DFT results

* 4H-silicon carbide (#186), B at the C position adjacent to B at the Si position, 4H polytype, charge -1, spin 1/2, on the hexagonal site of Si and the quasi-cubic site of C, about Cs symmetry, nucleus: Si with 4 C at 1.88 to 1.90 Å, 4.65 Å from the atom with the most spin, mean of 2 alike: r2SCAN on HSE06 geometries (remark: the isotropic part lacks core polarization) Fermi-contact hyperfine coupling a for silicon-29 -24.2 MHz, ²⁹Si anisotropic hyperfine parameter b (with A∥ = a + 2b) -3.85 MHz
* diamond cubic silicon, interstitial Y, charge +2, spin 1/2, about C3v symmetry, nucleus: Si with 4 Si at 2.31 to 2.35 Å, 4.86 Å from the atom with the most spin: HSE06 (remark: the isotropic part lacks core polarization) Fermi-contact hyperfine coupling a for silicon-29 -14.7 MHz, ²⁹Si anisotropic hyperfine parameter b (with A∥ = a + 2b) 0.15 MHz
* β-Si3N4 (P63/m), Pt on Si's site, charge -3, spin 1/2, about C1 symmetry, nucleus: Si with 4 N at 1.70 to 1.76 Å, 2.84 Å from the atom with the most spin: PBEsol on HSE06 geometries (remark: the isotropic part lacks core polarization) Fermi-contact hyperfine coupling a for silicon-29 3.71 MHz, ²⁹Si anisotropic hyperfine parameter b (with A∥ = a + 2b) -0.61 MHz
* alpha-quartz silicon dioxide (#154), interstitial F adjacent to interstitial H, charge +1, spin 1/2, about C1 symmetry, nucleus: Si with 4 O at 1.60 to 1.81 Å and 1 F at 1.63 Å, 1.81 Å from the atom with the most spin: r2SCAN on HSE06 geometries (remark: HSE06, which gave the structure, may spread the hole too far; the isotropic part lacks core polarization) Fermi-contact hyperfine coupling a for silicon-29 20.6 MHz, ²⁹Si anisotropic hyperfine parameter b (with A∥ = a + 2b) -0.87 MHz
* sinoite (disilicon dinitride oxide), C at the N position adjacent to the N vacancy, charge -1, spin 1/2, about C1 symmetry, nucleus: Si with 1 O at 1.66 Å, 1 N at 1.75 Å and 1 C at 1.76 Å, 2.99 Å from the atom with the most spin: DD-PBE0 on HSE06 geometries (remark: the isotropic part lacks core polarization) Fermi-contact hyperfine coupling a for silicon-29 -261 MHz, ²⁹Si anisotropic hyperfine parameter b (with A∥ = a + 2b) -17.3 MHz